transition-state theory on RPBE//r2SCAN+rVV10 predicts that the etch step H2O2(g) → H2O (near the surface, with no covalent bond to it) + O (on the site's own Si and its neighbour Si), with the surface's Si-Si (the named bond) parted (the first reaction of H2O2 near the Si-Si chain bond of (*Si)(*SiH)SiF2; once the site has reacted with 1 HF) on hydrogen-terminated silicon (110) with one Si-H bond per top-layer atom (in-plane cell area of 1.25 nm²) (remark: r2SCAN+rVV10 missed its lab check on barriers; another bond may react more easily) has a log10 of the rate of crossing the barrier in s⁻¹ (from the gas at 1 Torr, per free site, 25 °C) of -6.3, a log10 of the rate of crossing the barrier in s⁻¹ (from the gas at 1 Torr, per free site, 250 °C) of -2.9 and a log10 of the rate of crossing the barrier in s⁻¹ (from the gas at 1 Torr, per free site, 600 °C) of -0.9.
transition-state theory on ωB97M-V//r2SCAN+rVV10 gives the reaction O-H* + BCl3 → O-BCl2* + HCl (first ligand exchange) on a-SiO$_{2}$ surface, OH coverage 4.1 nm⁻² (surface supercell of 1.45 nm²) (remark: r2SCAN+rVV10 missed its lab check on barriers; one patch of a glass that a learned potential made) a log10 of the rate of crossing the barrier in s⁻¹ (from the gas at 1 Torr, per free site, 400 °C) of 4.2, a log10 of the rate constant of crossing the barrier in s⁻¹ (from the adsorbed state, 100 °C) of 8.3, a log10 of the rate constant of crossing the barrier in s⁻¹ (from the adsorbed state, 200 °C) of 9.3, a log10 of the rate constant of crossing the barrier in s⁻¹ (from the adsorbed state, 300 °C) of 9.9 and a log10 of the rate constant of crossing the barrier in s⁻¹ (from the adsorbed state, 400 °C) of 10.4.
transition-state theory on ωB97M-V//r2SCAN+rVV10 predicts that the reaction SiCl2(g) + H* → SiHCl2* (insertion in a surface bond) at a surface Si atom on H/Si(001)-(2×1) with one subsurface Ge atom under the active site (surface supercell of 2.36 nm²) (remark: not checked against measurements) has a log10 of the rate of crossing the barrier in s⁻¹ (from the gas at 1 Torr, per free site, 400 °C) of -1.2, a log10 of the rate of crossing the barrier in s⁻¹ (from the gas at 1 Torr, per free site, 600 °C) of -0.6, a log10 of the rate of crossing the barrier in s⁻¹ (from the gas at 1 Torr, per free site, 800 °C) of -0.1, a log10 of the rate of crossing the barrier in s⁻¹ (from the gas at 1 Torr, per free site, 1000 °C) of 0.2, a log10 of the rate constant of crossing the barrier in s⁻¹ (from the adsorbed state, 400 °C) of 6.2 and a log10 of the rate constant of crossing the barrier in s⁻¹ (from the adsorbed state, 600 °C) of 7.6.
transition-state theory on HSE06-D3(BJ)//r2SCAN+rVV10 with a ωB97M-V cluster correction predicts that the etch step (*N)2(*NH)SiH + H2O(g) → (*N)2(*NH)Si(OH) + H2(g) (H2O replacing H) on β-phase Si$_{3}$N$_{4}$ (0001) surface functionalized with NH$_{2}$ at 6.0 groups/nm² and NH at 6.0 groups/nm² (in-plane cell area of 1.50 nm²) (remark: r2SCAN+rVV10 missed its lab check on barriers) has a log10 of the rate of crossing the barrier in s⁻¹ (from the gas at 1 Torr, per free site, 25 °C) of -25.7, a log10 of the rate of crossing the barrier in s⁻¹ (from the gas at 1 Torr, per free site, 250 °C) of -13.7, a log10 of the rate of crossing the barrier in s⁻¹ (from the gas at 1 Torr, per free site, 600 °C) of -7.2, a log10 of the rate constant of crossing the barrier in s⁻¹ (from the adsorbed state, 25 °C) of -23.3, a log10 of the rate constant of crossing the barrier in s⁻¹ (from the adsorbed state, 250 °C) of -7.7 and a log10 of the rate constant of crossing the barrier in s⁻¹ (from the adsorbed state, 600 °C) of 0.6.